[PBEsol on rescaled r²SCAN geometries] aluminum (Fm-3m, #225), brittle cleavage on a (111) plane containing an interstitial hydrogen layer, Γ_H = 1.61 nm⁻² (1 per 9 primitive 2D cells), cell charge q = 0, cleaved between atomic planes spaced by 2.30 Å (remark: not checked against measurements): relaxed work of separation W_sep (both surfaces combined) = 1.814 J/m^2
[transition-state theory on rev-vdW-DF2//r²SCAN+rVV10] clean Si(001)-2×1, strained by +1.5% in its plane, reaction SiHCl3(g) → SiHCl2* + Cl* (dissociative adsorption; the two halves go to the two atoms of one dimer) at whichever two nearby dimer atoms give the lowest path (bare Si and bare Si), 2.44 nm² cell (remark: r2SCAN+rVV10 missed its lab check on barriers; a barrierless path may exist): log10 k (s⁻¹) for barrier crossing from the adsorbed state, 800 °C = 11.2, log10 k (s⁻¹) for barrier crossing from the adsorbed state, 1000 °C = 11.3
[PBEsol] ZrO2 (polar orthorhombic Pca2₁) doped with Sc on 6.25% of the cation sublattice and charge-balanced by vacancies on 1.56% of O sites, (111) thin film under +1% biaxial strain, one quasirandom Zr30Sc2O63 supercell (remark: not checked against measurements): mean strain-clamped static permittivity, electronic plus ionic = 27.6, static dielectric constant normal to the film at fixed strain = 26.7, mean high-frequency relative permittivity = 5.45, κ along the long axis a (static, fixed strain) = 23.0, static relative permittivity εr along the b axis at constant strain = 29.5, static dielectric tensor component ε33 at fixed strain, with 3 along the polar axis c = 30.4
[scalar-relativistic MP2] an isolated pair of neutral Si and Ag atoms, lowest electronic state found, classical scattering by the repulsive part of the potential, by centre-of-mass energy (remark: not checked against measurements): diffusion cross-section Q⁽¹⁾ at E = 100 eV = 3.65 Å²